We ran r²SCAN on the (031) surface of Sc7Co2Te2 (Imm2) and found that its surface energy is 0.98 J/m2. When the RhBr$_3$(001) surface (#62) is calculated with r²SCAN+U+rVV10, the surface energy is 0.15 J/m2. When the CuAsTe(312) surface (#62) is calculated with r²SCAN+rVV10, the surface energy is 0.54 J/m2. When the Ta$_2$Ti$_3$C$_4$(101) surface (#12) is calculated with r²SCAN, the surface energy is 2.26 J/m2. When the ordered AgIn$_{0.5}$Ga$_{0.5}$O$_2$(10-10) surface (#164) is calculated with r²SCAN, the surface energy is 0.67 J/m2. When the AlFeMn(10-10) surface (#194) is calculated with r²SCAN (remark: perhaps lowered by a distortion), the surface energy is 2.28 J/m2. We ran r²SCAN on the MgSc$_2$Si$_2$(310) surface (#127) and found that its surface energy is 1.48 J/m2. We ran r²SCAN on the Ta$_2$Bi$_2$CaO$_9$(101) surface (#139) (remark: perhaps lowered by a distortion) and found that its surface energy is 0.93 J/m2. We ran r²SCAN on the ZrSrTeO$_6$(10-11) surface (#149) (remark: may be polar) and found that its surface energy is 0.98 J/m2. We ran r²SCAN on the Pd$_2$MnAs(211) surface (#225) and found that its surface energy is 0.91 J/m2. We ran r²SCAN on the (31-1) surface plane of TbMoO4Cl (C2/m, monoclinic) and found that its surface energy is 0.48 J/m2. When the GaMgF$_5$(11-1) surface (#1) is calculated with r²SCAN, the surface energy is 0.62 J/m2.